Simulation summary

perovskite BaTiO3 with 1 C for Ti in 8 formula units, stress-free, space group R3m / PBEsol (remark: not checked against measurements; functionals give different forms of the perovskite cell) / calculated band gap: 2.39 eV
(Ba,Ta)-codoped Hf0.5Zr0.5O2 in the non-polar Pbcn phase, with Ba on 3.12% and Ta on 6.25% of cation sites, fully relaxed, single Zr15Hf14Ta2BaO64 SQS / HSE06 on r2SCAN+rVV10 geometries (remark: not checked against measurements) / calculated band gap (counting any defect levels): 5.61 eV